[r2SCAN meta-GGA] Hf4Os5Sn (R-3m, no. 166), spin-unpolarized: density = 17.42 g/cm³, cohesive energy = 7.50 eV/atom, states at Fermi level = 0.10 per eV per atom
[r²SCAN+U] Na3MnGaO3F2 (P3m1, no. 156): density = 4.11 g/cm³, energy above competing phases = 47 meV/atom
[r²SCAN+U] WOCl2 (P4_2/mcm, no. 132): density = 5.18 g/cm³, energy above competing phases = 78 meV/atom; vs experiment: WOCl2 (monoclinic): density = 5.92 g/cm³
[r²SCAN+D4] Si2H4Cl3 (P1, no. 1): density = 1.60 g/cm³
[GGA-PBE] Er2YO4I (Cmcm, no. 63): density = 7.19 g/cm³, energy above competing phases = 31 meV/atom
[GGA-PBE] CaCuBi (P63mc): density = 7.08 g/cm³, energy above competing phases = 39 meV/atom, cohesive energy = 3.14 eV/atom, states at Fermi level = 0.05 per eV per atom
[r²SCAN+rVV10] KVMoO6 (Cm): density = 3.66 g/cm³, cohesive energy = 5.58 eV/atom
[r²SCAN+rVV10] KCuGaF6 (P-42_1m, no. 113): density = 3.95 g/cm³, energy above competing phases = 37 meV/atom, cohesive energy = 4.11 eV/atom
[r2SCAN meta-GGA] YCo4B4 (P4_2/nmc, no. 137): density = 7.07 g/cm³, energy above competing phases = 17 meV/atom, states at Fermi level = 0.36 per eV per atom
[r²SCAN+U] BaFe2CmO5 (P4/mmm, no. 123): density = 8.04 g/cm³, energy above competing phases = 17 meV/atom
[r²SCAN+U] MnV4O5 (C2/m, no. 12): density = 5.50 g/cm³, energy above competing phases = 49 meV/atom
[GGA-PBE] AmB6 (Pm-3m, no. 221): density = 7.24 g/cm³, cohesive energy = 6.08 eV/atom, states at Fermi level = 0.37 per eV per atom
[r2SCAN meta-GGA] MnTh2N3 (Immm): density = 10.76 g/cm³, cohesive energy = 6.48 eV/atom, states at Fermi level = 0.25 per eV per atom; vs experiment: density = 10.796 g/cm³ (from lattice constants)
[r²SCAN+U] V3SiO6 (P-1, no. 2): density = 4.78 g/cm³, energy above competing phases = 78 meV/atom
[r²SCAN+U] Mn2FeO5(OH) (P2_1, no. 4): density = 4.95 g/cm³, energy above competing phases = 50 meV/atom
[r2SCAN meta-GGA] tetragonal Ba2YCu3O6: density = 6.13 g/cm³, energy above competing phases = -17 meV/atom, cohesive energy = 5.21 eV/atom; vs experiment: density = 6.19 g/cm³ (tetragonal oxygen-defect perovskite, single crystal, X-ray density from cell, single-crystal X-ray diffraction)
[r²SCAN+U+rVV10] VO(OH) (Pmn2_1, no. 31): density = 4.25 g/cm³; vs experiment: VO(OH) (montroseite, Pnma): density = 4 g/cm³
[GGA-PBE] Ti2VIr3Ga3 (P63/mmc): density = 11.70 g/cm³, energy above competing phases = 21 meV/atom, cohesive energy = 5.69 eV/atom, states at Fermi level = 0.51 per eV per atom
[GGA-PBE] Pt3Ga (P4/mbm, no. 127): density = 17.71 g/cm³, energy above competing phases = -39 meV/atom, cohesive energy = 5.25 eV/atom, states at Fermi level = 0.58 per eV per atom
[r²SCAN+U] NaLaVO4 (P4/nmm, no. 129): density = 5.13 g/cm³
[r2SCAN meta-GGA] LaBe2B2 (I4/mmm, no. 139): density = 4.92 g/cm³, cohesive energy = 4.83 eV/atom, states at Fermi level = 0.294 per eV per atom
[r2SCAN meta-GGA] Li2MgSiO4 (Pmn2_1, no. 31): density = 2.68 g/cm³, energy above competing phases = -21 meV/atom, cohesive energy = 5.43 eV/atom
[GGA-PBE] CeCo2Be2 (I4/mmm): density = 6.90 g/cm³, energy above competing phases = 149 meV/atom, cohesive energy = 4.48 eV/atom, states at Fermi level = 0.97 per eV per atom
[r2SCAN meta-GGA] MnCo2B2 (Cmmm, no. 65), spin-unpolarized: density = 7.78 g/cm³, cohesive energy = 4.92 eV/atom, states at Fermi level = 0.811 per eV per atom